an O vacancy with added S near the interface of amorphous Al2O3 on amorphous InGaZnO4, 0.7 Å into the amorphous InGaZnO4 from interface 2
functional: DFT (r2SCAN)
remark: one site in one model; a lower structure may be missing; the passivant doesn't stay bonded at the defect; includes a wider rearrangement of the stack; an unsure charge correction; its depth differs with its charge; not checked against measurements
passivation reaction energy (negative if exothermic) exchanging atoms with orthorhombic S8 (Fermi level at mid-gap of amorphous InGaZnO4): -2.81 eV
passivation reaction energy (negative if exothermic) from H2S, releasing H2 (Fermi level at mid-gap of amorphous InGaZnO4): -2.53 eV